{"compound": "OH-terminated Cu₂O(100) (5.6 bridging groups per nm², a model for native Cu oxide) relative to methyl-terminated amorphous SiO₂ (2.8 Si-CH₃ and 1.4 OH per nm², a model for SiOCH)", "system": "initial uptake of tricarbonyl(trimethylenemethane)ruthenium after the inhibitor bis(dimethylamino)dimethylsilane (100 Pa; a full layer wherever it stays), precursor supplied at 10 Pa", "method": "transition-state theory on optB88-vdW//r2SCAN+rVV10 (no better than guessing on published processes)", "remark": "r2SCAN+rVV10 missed its lab check on sticking probabilities; first steps on ideal surfaces, not a film's selectivity; one patch of a glass that a learned potential made; the limits are for a further step that takes 1 s or no time; the slab may have a lower form; this approach missed its lab check on selectivity; uptake on SiOCH may be too high; uptake on oxidised Cu is rough", "lower limit of log10 of the uptake rate on oxidised Cu over that on SiOCH at 150 °C": -1.6, "lower limit of log10 of the uptake rate on oxidised Cu over that on SiOCH at 250 °C": -1.4, "lower limit of log10 of the uptake rate on oxidised Cu over that on SiOCH at 350 °C": -1.3, "log10 of the oxidized-Cu/SiOCH uptake rate ratio, upper limit, at 150 °C": 5.5, "log10 of the oxidized-Cu/SiOCH uptake rate ratio, upper limit, at 250 °C": 4.4, "log10 of the oxidized-Cu/SiOCH uptake rate ratio, upper limit, at 350 °C": 3.7}